formula  symmetry  case  theory  remark  result
4H hexagonal elemental silver  -  -  LDA  doubtful  mean Fermi velocity 12.99 10⁵ m/s
TiVSi₂  Cmmm  -  PBE  doubtful  mean Fermi velocity 3.254 10⁵ m/s
MoAg  Cmmm  +2% uniaxial strain along [001]  PBEsol  doubtful  mean Fermi velocity 4.930 10⁵ m/s
CoPdO₂ delafossite  -  +2% (0001) biaxial strain  PBE  -  mean Fermi velocity 5.344 10⁵ m/s
TaN  P63/mmc  on the lattice of ZrN  PBEsol  doubtful  mean Fermi velocity 5.165 10⁵ m/s
TiN (titanium mononitride)  P6₃/mmc  -  PBE  doubtful  mean Fermi velocity 3.583 10⁵ m/s
L12 PtNi3  Pm-3m  at 8 GPa  PBEsol  doubtful  mean Fermi velocity 2.294 10⁵ m/s
MnV  Pm3̄m  applied [001]–[110] shear of +3.6%  PBEsol  -  mean Fermi velocity 5.031 10⁵ m/s; energy relative to the unstrained cell 4.803 meV/atom; shear stress 3.605 GPa
PbFeRu₂  Fm3̄m  -  revPBE  -  mean Fermi velocity 3.933 10⁵ m/s; largest spin moment on one atom 3.190 μB
NbTiN₂  P4/mmm  under biaxial strain of +2.4% in the (110) plane, other dimensions fixed  rSCAN  doubtful  mean Fermi velocity 7.090 10⁵ m/s
In₂NSb  R3m  -  WC  doubtful  mean Fermi velocity 5.166 10⁵ m/s
CuCo₂Ru  Cm  -  PBE  -  mean Fermi velocity 2.497 10⁵ m/s; spin polarisation near the Fermi level -34.52 %; largest spin moment on one atom 1.781 μB